Calculated properties

[CHGNet 0.3.0 (machine-learned potential)] HfSSe, sheet: min. optical phonon freq. at Γ (imag. as negative) = 86.26 cm^-1